RPBE at r²SCAN's lattice run on m-HfO2, (Si_Hf–W_Hf) defect complex, q = +2, point group C1 finished: mean distance from Si to 3 O neighbours (for the defect's Si) = 1.674 Å